Calculated properties

Calculations on the band of the symmetric Hf-Cl stretch of Cl bonded to Hf (one mode per cell) at the reacting site after the step O-H* + HfCl4 → O-HfCl3* + HCl on α-quartz SiO2(0001) with 9.7 geminal silanols per nm² (1.4 nm² cell) with PBEsol (remark: the product may have lower forms) yield an average bond length for the stretching mode of 2.350 angstrom.